RaCr$_{2}$P$_{4}$O$_{14}$ (P$\bar{1}$) by r2SCAN+U => formation enthalpy -2.65 eV/atom
KNbO3 (P4mm) by r²SCAN => energy spacing of the two uppermost valence bands 0.18 eV
V$_{2}$SrO$_{4}$ (Pmmn) by r2SCAN+U => single-crystal elastic constant C44 47.7 GPa, single-crystal elastic constant C55 71.6 GPa, single-crystal elastic constant C66 24.4 GPa
Sn$_{3}$Cu$_{2}$ (P6$_{3}$/mmc) by r²SCAN => average partial charge on copper by Bader partitioning -0.27 e, average partial charge on tin by Bader partitioning 0.18 e
MgCoSn2V3(PO4)6 (P1) by r2SCAN+U => P–O nearest-neighbor distance 1.50 Å, V–O nearest-neighbor distance 1.82 Å, Co–O nearest-neighbor distance 1.95 Å, Mg–O nearest-neighbor distance 1.97 Å, Sn–O nearest-neighbor distance 2.20 Å
Be$_{2}$LiKF$_{6}$ (C2/c) by HSE => calculated electronic band gap 10.08 eV
LaScPt2Ga (I-4m2) by r²SCAN => La 5d PDOS at E$_{F}$ (states/eV/La atom) 0.94, La 4f PDOS at E$_{F}$ (states/eV/La atom) 0.13, Sc 3d PDOS at E$_{F}$ (states/eV/Sc atom) 1.04, Pt 5d PDOS at E$_{F}$ (states/eV/Pt atom) 0.27, Ga 4s PDOS at E$_{F}$ (states/eV/Ga atom) 0.062, Ga 4p PDOS at E$_{F}$ (states/eV/Ga atom) 0.80
InAgHf (Cmcm) by r²SCAN => average interband ε₂ between 800 and 2500 nm 29